DFT results

KLaSTe [R3m, #160] by DFT-PBE → lattice parameter a 4.484 angstrom, c 23.56 angstrom, calculated density 4.101 g/cc, ⟨dNN⟩ 3.123 angstrom
magnesium germanium nitride [R-3m, #166] by DFT-PBE → lattice parameter a 2.992 angstrom, c 15.03 angstrom, calculated density 5.341 g/cc, ⟨dNN⟩ 2.098 angstrom, d_min(N–first shell) 2.060 angstrom, maximum first-shell bond length around nitrogen 2.213 angstrom; vs measured: MgGeN2 (Pna21): density = 4.41 g/cm³ (X-ray density, X-ray powder diffraction)